Simulation summary

atomic B adsorbed on Ir(211) precovered with 14.6 F per nm², 1.09 nm² cell / rev-vdW-DF2 (remark: the layer rearranges into a higher form than its reference, and a lower one may exist; an adsorbed state may be short-lived; the layer has a lower arrangement that the search missed) / d(B_ads–Ir_surf), shortest 1.98 Å